First-principles data

TbAs (100)/Na₂O (110) / r2SCAN+rVV10 / shortest interatomic distance across the interface 2.14 Å / interface dipole potential 2.51 eV
Mo₂GaC (0001)/SrAgP (101̄0) / r2SCAN+rVV10 / shortest interatomic distance across the interface 2.38 Å / interface dipole potential 1.15 eV
Al (100)/CuInTe₂ (001), fit 2 / r2SCAN+rVV10 / shortest interatomic distance across the interface 2.51 Å / interface dipole potential -1.06 eV
LaTe (100)/CaCN₂ (112̄0) / r2SCAN+rVV10 / shortest interatomic distance across the interface 2.60 Å / interface dipole potential 1.26 eV
Ta₂C (011̄1)/MgO (100) / r2SCAN+rVV10 / shortest interatomic distance across the interface 2.16 Å / interface dipole potential 1.89 eV
P63/mmc Ru(0001) on P-3m1 CaZn2P2(0001) / r2SCAN+rVV10 / shortest interatomic distance across the interface 2.46 Å / interface dipole potential 1.35 eV
LaB₆ (111)/InGaO₃ (0001) / r2SCAN+rVV10 / shortest interatomic distance across the interface 1.48 Å / interface dipole potential -0.417 eV
ZrN (100)/BaTe₂ (112) / r2SCAN+rVV10 / shortest interatomic distance across the interface 3.02 Å / interface dipole potential -1.06 eV
La₂BiO₂ (101)/RbLaO₂ (101̄4), fit 2 / r2SCAN+rVV10 / shortest interatomic distance across the interface 2.38 Å / interface dipole potential 1.79 eV
NdTe (100)/BeO (101̄0) / r2SCAN+rVV10 / shortest interatomic distance across the interface 2.54 Å / interface dipole potential 0.682 eV
I41md TaAs(101) on P31c Ge3N4(10-10) / r2SCAN+rVV10 / shortest interatomic distance across the interface 1.94 Å / interface dipole potential 0.195 eV
Pd (111)/GaPO₄ (101̄0), fit 2 / r2SCAN+rVV10 / shortest interatomic distance across the interface 2.14 Å / interface dipole potential -0.0892 eV
TiRu (110)/AlInAs₂ (100) [zincblende (110)] / r2SCAN+rVV10 / shortest interatomic distance across the interface 2.44 Å / interface dipole potential 0.472 eV
ScAl₃ (100)/BaHfN₂ (001), fit 2 / r2SCAN+rVV10 / shortest interatomic distance across the interface 3.58 Å / interface dipole potential 2.32 eV
LaRh₂ (110)/BiFeO₃ (112̄0) / r2SCAN+rVV10 / shortest interatomic distance across the interface 2.19 Å / interface dipole potential -1.39 eV
Ta (100)/AgAlTe₂ (101) / r2SCAN+rVV10 / shortest interatomic distance across the interface 2.66 Å / interface dipole potential -0.358 eV
Li (110)/Y₃Al₅O₁₂ (110) / r2SCAN+rVV10 / shortest interatomic distance across the interface 1.84 Å
TiN (100)/Rb₂PtC₂ (101̄0) / r2SCAN+rVV10 / shortest interatomic distance across the interface 3.04 Å / interface dipole potential 1.08 eV
Ag (111)/CuGaO₂ (112̄0), fit 3 / r2SCAN+rVV10 / shortest interatomic distance across the interface 2.46 Å / interface dipole potential 0.148 eV
Cmcm SrSn(111) on Fm-3m SrS(100) / r2SCAN+rVV10 / shortest interatomic distance across the interface 2.90 Å / interface dipole potential 1.10 eV
CuAl₂ (101)/RuGa₂ (111), fit 2 / r2SCAN+rVV10 / shortest interatomic distance across the interface 2.48 Å / interface dipole potential 0.514 eV
Fm-3m LaBi(100) on F-43m CdTe(100) / r2SCAN+rVV10 / shortest interatomic distance across the interface 3.19 Å / interface dipole potential -0.721 eV
ZrN (100)/TeO₂ (101) / r2SCAN+rVV10 / shortest interatomic distance across the interface 1.99 Å / interface dipole potential -2.37 eV
TiAlN₂ (001) [rock salt (100)]/P (010) / r2SCAN+rVV10 / shortest interatomic distance across the interface 2.64 Å / interface dipole potential -2.71 eV